DFT results

crystal & symmetry & case & method & result \\
\hline
SrCaO$_{4}$ & C2, #5 & (001)-plane biaxial strain: +1.5% & DFT (PBEsol) & volume 13.9 Å^3/atom \\
TaPd$_{5}$ & Cmmm, #65 & (010) plane strained biaxially by +2.4%, remaining dimensions unchanged & HSE06 hybrid DFT & average DOS within approximately ±0.2 eV of the Fermi level 0.365 states/eV per atom; strain-induced change in total energy 21.61 meV/atom; average in-plane normal stress (+ tensile, − compressive) 8.896 GPa \\
TiSi$_{3}$C$_{4}$ & R3m, #160 & - & DFT (PBEsol) & volume 10.9 Å^3/atom \\
Cs$_{4}$RbCuO$_{2}$Te & P4/mmm, #123 & - & DFT (PBEsol) & volume 35.3 Å^3/atom \\
Cd$_{3}$Sn$_{3}$Se$_{2}$Te$_{4}$ & C2/m, #12 & - & PET-MAD-S 1.6 (machine-learned potential) & wavenumber of the lowest-lying optical phonon at the Brillouin zone centre (negative if imaginary) -29.67 cm-1 \\
BaPdZn$_{2}$ & R$\bar{3}$m, #166 & (0001) plane strained biaxially by +3.6%, remaining dimensions unchanged & DFT (PBEsol) & calculated bandgap 0.00 eV \\
LiYNiSi & F-43m & - & AM05 & bulk elastic modulus 109 GPa \\
MgZn$_{3}$SeTe$_{3}$ & R3m, #160 & - & DSH & calculated minimum direct band gap 2.791 eV \\